scalar-relativistic r²SCAN predicts that an isolated neutral Tl–Bi atom pair (lowest electronic state found) has an E(HOMO) at a distance of 0.45 Å of -2.87 eV, an E(HOMO) at a distance of 0.5 Å of -2.74 eV, an E(HOMO) at a distance of 0.6 Å of -3.11 eV, an E(HOMO) at a distance of 0.7 Å of -1.97 eV, an E(HOMO) at a distance of 0.8 Å of -2.04 eV and an E(HOMO) at a distance of 0.9 Å of -2.07 eV.

optB88-vdW//rev-vdW-DF2 gives the reaction SiH(CH3)3* → Si(CH3)3* + H* on Ru(0001) (remark: not checked against measurements) an energy change of the surface reaction, each species adsorbed on its own of -1.14 eV.

HSE06 + Boltzmann transport with a constant mean free path gives Hf2S [P63/mmc, hexagonal] (r2SCAN structure) (remark: not checked against measurements) a transverse ordinary magnetoresistance Δρ/ρ0 (three-axis mean, B × mean free path = 100 T·nm) of 0.39 %, a transverse ordinary magnetoresistance Δρ/ρ0 (three-axis mean, B × mean free path = 1000 T·nm) of 19 %, an ordinary (orbital) longitudinal magnetoresistance averaged over three axes at a field–mean-free-path product of 100 T nm of 0.060 % and an ordinary (orbital) longitudinal magnetoresistance averaged over three axes at a field–mean-free-path product of 1000 T nm of 3.2 %.

r²SCAN+rVV10 gives the reaction Si-CH3 + HCl → Si-Cl + CH4 of one molecule with one Si-CH3 bond in organosilicate glass (SiCOH) with CH3/Si = 1/3 (Si30C10O55H30 model) (at one 1.84 Å bond picked as typical, with the attacked Si bonded to 3 O and 1 C, and the leaving C to 3 H and 1 Si at angles of 107°, 113° and 114° to the bond) (remark: the glass is a bond-switching model) a ΔE_ZPE (free gas + empty glass → pre-reactive complex) of 0.04 eV, a transition-state ΔZPE with respect to the free molecule and the bare glass of 0.06 eV and a ZPVE correction to the reaction energy (free molecule and guest-free glass as reactants, by-product released to the gas phase) of 0.07 eV.

PBE0-D3(BJ)/SMD//B3LYP-D4 predicts that Si-N bond breaking by 2 HF (aqueous, Si3N4 cluster model Si(NH2)2(OH)-NHSiH3) (3 further explicit waters, etchant at 1 mol/L, its parts already together, associative path) (remark: this method missed its lab check) has a Gibbs free energy of association of the separated reactants into the reactant complex at 25 °C of -18.8 kJ/mol, a first transition-state free energy referenced to the reactants at infinite separation (silicon–fluorine bond formation, 25 °C) of 8.1 kJ/mol, a Gibbs free energy of the first intermediate (adduct) relative to the separated reactants at 25 °C of -42.9 kJ/mol, a Gibbs free energy change from the isolated reactants to the second transition state (involving 3 H transfers) at 25 °C of -38.1 kJ/mol, a ΔG(IM2) relative to isolated reactants (adduct, T = 25 °C) of -69.0 kJ/mol and a Gibbs free energy of TS3 (Si-F bond formation) relative to the separated reactants at 25 °C of -39.5 kJ/mol.

r²SCAN + T-matrix and Boltzmann transport predicts that Fe on C's site in 3C-SiC [F-43m] (charge +2, 2 unpaired electrons, Fe relaxed off the site, like an interstitial beside a vacancy, no free-carrier scattering, 1e20 defects/cm³) (remark: this method missed its lab check on dopants that give free carriers; leaves out scattering by the defect's spin or reorientation) has a ⟨τph-def⁻¹⟩ at 2 THz (mass difference only) of 0.18 ns⁻¹, a ⟨τph-def⁻¹⟩ at 3 THz (mass difference only) of 1.1 ns⁻¹, a ⟨τph-def⁻¹⟩ at 4 THz (mass difference only) of 4.6 ns⁻¹, a ⟨τph-def⁻¹⟩ at 6 THz (mass difference only) of 60 ns⁻¹, a ⟨τph-def⁻¹⟩ at 8 THz (mass difference only) of 120 ns⁻¹ and a ⟨τph-def⁻¹⟩ at 12 THz (mass difference only) of 46 ns⁻¹.

ωB97M-V//ωB97X-D3(BJ) gives gaseous Ir(NH2NH)F5 (remark: spin-contaminated) a GS spin multiplicity of 2.

ωB97M-V//r²SCAN+rVV10 predicts that the reaction Hf* + 4 F* + 4 CH4(g) → Hf vacancy + Hf(CH3)4(g) + 4 HF(g) at a top Hf atom (originally bonded to 6 F) on amorphous-phase HfOF2 (1.39 nm² cell) (remark: r2SCAN+rVV10 missed its lab check on which materials etch; one site of one small amorphous model) has an energy change of the overall reaction per etched atom of 12.64 eV.

rev-vdW-DF2//r²SCAN+rVV10 predicts that the reaction CH3* + H* → CH4(g) (recombinative desorption) at neighbouring atoms of two dimers in one row (Ge-CH3 and Ge-H) on Si(001) 2×1 surface without co-adsorbates (2.36 nm² cell) (remark: not checked against measurements; the reference surface relaxed to a lower form) has a reaction energy with products at infinite separation of 0.38 eV, a ΔEr to the adsorbed product state, prior to desorption of 0.22 eV and an energy required to desorb the gaseous product of 0.16 eV.

ωB97X-D3(BJ) predicts that the gas-phase reaction MoO2Br2 + C6H5OH → MoO2(OC6H5)Br + HBr (second reactant: a molecular model of a phenolic hydroxyl; surface modeled: an oxidised carbon mask, or a resist) has a reaction entropy ΔSr (298 K, 1 bar) of -18.3 J/(mol K) and a ΣZPE(products) − ΣZPE(reactants) of -12.8 kJ/mol.

r²SCAN+rVV10 gives 6.25 cat.% Al + 6.25 cat.% Y co-doped tetragonal ZrO2 (P42/nmc) with compensating O vacancies on 3.12% of O sites (stress-free, one quasi-random Zr28Al2Y2O62 cell) (remark: this method missed its lab check) an average clamped static dielectric constant of 32.5, a lowest eigenvalue of the clamped static dielectric tensor of 26.0, an intermediate principal value of the clamped static dielectric tensor of 33.1 and a largest principal static dielectric constant at fixed strain of 38.3.

PBE0-D3(BJ)//ωB97X-D3(BJ) predicts that the gas-phase dissociation BH2(OMe) → BH(OMe) + H (remark: not checked against measurements) has a bond cleavage energy at 0 K of 4.25 eV.

harmonic transition-state theory on RPBE//rev-vdW-DF2 predicts that the reaction Si2H6* + F* → SiH3SiH2* + HF* on Si-terminated Mo3Si(110) (remark: an adsorbate has partly split) has a log10 k_fwd (s⁻¹ per site, unit coverages) at 200 °C of -1.0, a log10 k_fwd (s⁻¹ per site, unit coverages) at 300 °C of 1.5, a log10 k_fwd (s⁻¹ per site, unit coverages) at 400 °C of 3.2 and a common logarithm of the rate constant of the back reaction in s⁻¹ per site, at 300 °C and unit coverages of 6.2.

PBE0-D3(BJ)//ωB97X-D3(BJ) gives gaseous ZnCl(NC4H8) (name: chloro(pyrrolidino)zinc) (remark: not checked against measurements) a vertical ionization energy of 7.85 eV, an ionization energy (adiabatic) of 7.43 eV, an adiabatic electron affinity (AEA) of 0.62 eV and a VDE of the anion of 1.83 eV.

r²SCAN with a full core hole predicts that the mean spectrum of 8 random O atoms in InGaZnO4 (amorphous) (defect-free, quenched sample 6, 1 eV broadening, energy scale calibrated to ZnO's measured peak) (remark: such values missed their lab check; a learned potential made the glass) has an oxygen K-edge XAS onset (0.25 Mb cross-section threshold) of 532.19 eV, an intensity-weighted mean energy of the O K-edge absorption (528–548 eV) of 538.57 eV and a position of the only O K-edge absorption peak of 535.0 eV.

harmonic transition-state theory on r²SCAN+rVV10//rev-vdW-DF2 gives transfer of the cyclo-CCHCHCHCH ligand from the Mo adatom of Mo(cyclo-CCHCHCHCH)* to the Mo(321) surface (remark: the same calculation in rev-vdW-DF2 missed its lab check on barriers) a log10 of the forward rate coefficient in s⁻¹ at 200 °C of 6.3, a log10 of the forward rate coefficient in s⁻¹ at 300 °C of 7.5, a log10 of the forward rate coefficient in s⁻¹ at 400 °C of 8.3 and a common logarithm of the rate constant of the back reaction in s⁻¹ per site, at 300 °C and unit coverages of 8.7.

r²SCAN predicts that a regular O atom near the interface of HfO2/SiO2 on Si(001) (1.3 Å into the amorphous SiO2 from interface 4, the lower (001) face of Si against SiO2, total charge +1, reaction: H in a bond of the channel → H on the interface's O) (remark: one path at one site in one model; not checked against measurements) has a forward reaction barrier of 1.94 eV, a reverse barrier of 1.58 eV and an energy of reaction (final minus initial state) of 0.36 eV.

r²SCAN gives the recoil ejection of SiF from the surface of rearranged form of amorphous Si3N4 with F and NH (kick along the outward normal to the group SiF as a whole, which has 3 Si-N bonds to the surface and whose Si lies 1.49 Å below the highest atom, 1.16 nm² cell at 0 K) (remark: not checked against measurements; a learned potential made the glass) a neutral SiF removal energy at frozen geometry of 12.24 eV.

rev-vdW-DF2 on r²SCAN+rVV10 geometries predicts that Se/SiO2 (one atom on a pristine free-standing hexagonal bilayer) (remark: r2SCAN+rVV10 missed the one such barrier measured; partly strain, at r2SCAN+rVV10's lattice constant) has an energy of the membrane-crossing transition state relative to the separated atom and sheet of 0.78 eV.

ωB97X-D3(BJ) gives gaseous Hf(OMe)3(SMe)⁺ (doublet, cation of: (methanethiolato)trimethoxohafnium) a zero-point energy of 4.462 eV.

RPBE//rev-vdW-DF2 predicts that the reaction AlH2Br* → AlHBr* + H* on W(110) (remark: this method puts whole depositions too far uphill) has an energy change of the surface reaction, each species adsorbed on its own of -0.19 eV.

HISS gives an H interstitial near where Al2O3 meets the (0001) face of Al0.25Ga0.75N (4.6 Å into the Al0.25Ga0.75N from interface 1, the Ga face, (0001), of Al0.25Ga0.75N against Al2O3, bonded to 1 N at charge +1, bonded to 1 Al + 2 Ga at charge -1, Fermi level at the VBM of Al0.25Ga0.75N, against H2 molecules) (remark: one site in one model; the H stays a proton, with its electrons on the stack's own atoms; not checked against measurements) a ΔEf, charge state 0 of 2.97 eV.

r²SCAN+rVV10 gives SiH2I2 adsorbed on germanium (100)-(2×1) terminated with one Cl per dimer atom (coverage 0.78 per nm², intact) (remark: at best metastable, as a reacted form is lower in r2SCAN+rVV10) a Bader charge on the adsorbate (net, positive for electron loss) of 0.01 e and a VL shift upon adsorption of 0.18 eV.

PBEsol gives the band of the bend of OH bonded to two Al (the 3rd highest in wavenumber of 3 such; one mode per cell) at the reacting site after the step O-H* + Hf(OMe)4 → O-Hf(OMe)3* + MeOH on hydroxylated α-Al2O3(0001), with 15.3 bridging OH per nm² (1.4 nm² cell) (remark: such values missed their lab check in r2SCAN+rVV10; the product may have lower forms) a ν̃_harm of 1036 1/cm.

LAK with a full core hole on r²SCAN geometries gives an O atom (neighbours Ga at 1.91 Å (which has 5 O), Zn at 2.00 Å (4 O), In at 2.08 Å (5 O), Zn at 2.27 Å (5 O)) in amorphous In-Ga-Zn oxide (In:Ga:Zn = 1:2:1) (defect-free, quenched sample 3, 1 eV broadening, energy scale calibrated to ZnO's measured peak) (remark: not checked against measurements; a learned potential made the glass) an O K-edge peak absorption cross section (single peak) of 1.22 Mb.

PBEsol + transition-state theory with r²SCAN vibrations gives RhSi [Pnma, orthorhombic] (0.2 at.% excess Rh) (remark: the same calculation in r2SCAN missed its lab check on diffusion in compounds; a lower path may exist) an Arrhenius activation energy of the b-axis net-transport diffusion coefficient (not the tracer one) of Si at 300 °C of 1.11 eV, a log10 of the mass-transport (non-tracer) diffusion coefficient of Si along the b axis in cm²/s at 100 °C of -21.4, a log10 of the mass-transport (non-tracer) diffusion coefficient of Si along the b axis in cm²/s at 300 °C of -16.2 and a log10 of the mass-transport (non-tracer) diffusion coefficient of Si along the b axis in cm²/s at 400 °C of -14.7.

r²SCAN + T-matrix and Boltzmann transport gives V_In in bixbyite In2O3 [Ia-3, cubic] (C2-symmetric In site, charge -3, no free-carrier scattering, 1e20 defects/cm³) (remark: this method missed its lab check on dopants that give free carriers; the defect's scattering is probably a little low; the change in the bonds probably reaches beyond the atoms calculated; a lower structure may have been missed; this charge state may not be the stable one) a 300 K lattice thermal conductivity with phonon MFPs boundary-limited to 20 nm of 3.18 W m⁻¹ K⁻¹, a 300 K lattice thermal conductivity with phonon MFPs boundary-limited to 100 nm of 4.92 W m⁻¹ K⁻¹ and a 300 K lattice thermal conductivity with phonon MFPs boundary-limited to 1000 nm of 7.96 W m⁻¹ K⁻¹.

r²SCAN+rVV10 predicts that the reaction [C5H7O2]* + Hf(OtBu)4 → OtBu* + [C5H7O2]Hf(OtBu)3* (Hf(OtBu)4 = tetrakis(tert-butoxo)hafnium) at a full inhibitor layer of acetylacetone (enol) (bound by Hacac → C5H7O2* + ½ H2; 2.7 per nm²) on bare (111) face of copper (1.48 nm² cell) (remark: not checked against measurements; a product has no bond to the surface, and might desorb) has a final-state energy with products adsorbed, relative to reactants at infinite separation of -1.67 eV.

scalar-relativistic MP2 gives an isolated neutral Ar–Ni atom pair (lowest electronic state found, relative to the separate atoms) (remark: not checked against measurements) an interaction energy at a separation of 0.5 Å of 968.8 eV, an interaction energy at a separation of 0.6 Å of 528.0 eV, an interaction energy at a separation of 0.7 Å of 287.3 eV, an interaction energy at a separation of 0.8 Å of 164.3 eV, an interaction energy at a separation of 0.9 Å of 98.82 eV and an interaction energy at a separation of 1 Å of 61.56 eV.

transition-state theory on CCSD(T)//PBE0-D3(BJ) gives the gas-phase reaction BMe2(tBu) → BHMe2 + Me2C=CH2 (remark: not checked against measurements) a log10 of the first-order rate coefficient at the high-pressure limit, in s⁻¹, at 200 °C of -3.7, a log10 of the first-order rate coefficient at the high-pressure limit, in s⁻¹, at 300 °C of -1.0 and a log10 of the first-order rate coefficient at the high-pressure limit, in s⁻¹, at 400 °C of 0.9.

ωB97M-V without VV10//ωB97X-D3(BJ) gives gaseous Rh(MeCp) (name: (methylcyclopentadienyl)rhodium) (remark: not checked against measurements) a mean static electronic polarizability ⟨α⟩ of 14.7 Å³.

harmonic transition-state theory on rev-vdW-DF2 gives the formation of TiF* and an adsorbed fluorine atom from TiF2* on silicon-terminated C49-type TiSi2(021) (Miller indices for a < c < b) (remark: this method missed its lab check on barriers; the surface itself rearranges) a log10 of the forward rate coefficient in s⁻¹ at 200 °C of 7.2, a log10 of the forward rate coefficient in s⁻¹ at 300 °C of 8.3 and a log10 of the forward rate coefficient in s⁻¹ at 400 °C of 9.1.